With LAK with a full core hole on r²SCAN geometries, we obtain for an O atom (neighbours Ga at 1.85 Å (which has 4 O), Ga at 1.89 Å (4 O), In at 2.09 Å (5 O)) in amorphous InGaZnO4 generated with a cooling rate of 270 K/ps (defect-free, quenched sample 6, 1 eV broadening, energy scale calibrated to ZnO's measured peak) (remark: such values missed their lab check; a learned potential made the glass) an O K-edge absorption threshold (taken at a cross-section of 0.25 Mb) of 532.41 eV, an O K-edge XAS centroid (528–548 eV) of 538.78 eV, an energy position of peak 1 of 3 in the O K-edge X-ray absorption near-edge structure of 534.5 eV, an energy of the 2nd of 3 maxima in the oxygen K-edge X-ray absorption spectrum of 542.2 eV and an energy of the 3rd of 3 absorption maxima at the oxygen K edge of 544.0 eV.